Calculated properties

formula; space group; case; theory; ionization potential [eV]; experiment
AlIn2N3(010) surface; Imm2, #44; 5.1-Å-thick slab; PBEsol; 4.75; -
MgO(001) surface; -; 8.4-Å-thick slab; PW91; 5.28; MgO (Fm-3m): ionisation energy = 6.7 eV (MIES)
beta-RuP4; P-1; (001) surface, 11.7 Å film; PBE; 4.96; -
Ag2BaS2(11-20) surface; P-3m1, #164; 8.8-Å-thick slab; PBE; 4.09; -
fluorite CdF2; Fm-3m; (111) surface, 12.7 Å film; HSE06@PBE; 9.99; CdF2 (Fm-3m): ionisation energy = 11.7 eV (photoemission threshold, UPS)
KCNS(010) surface; Pbcm, #57; 16.4-Å-thick slab; HSE06@PBE; 6.63; -
ScAlGaN3; C2/c; (010) surface, 4.6 Å film; r2SCAN; 4.21; -
SnSiO4(100) surface; P-421m, #113; 4.4-Å-thick slab; HSE06@PBE; 9.30; -
CuPt-ordered GaInSb2(11-20) surface; -; 9.1-Å-thick slab; PBE; 4.57; -
AlGaInAs3(010) surface; Cm, #8; 4.2-Å-thick slab; PBE+D3; 5.26; -
WTiO5(100) surface; Pmn21, #31; 7.6-Å-thick slab; PBE; 6.92; -
AgLaO2(11-20) surface; R-3m, #166; 3.8-Å-thick slab; PBE+D3(BJ); 4.62; -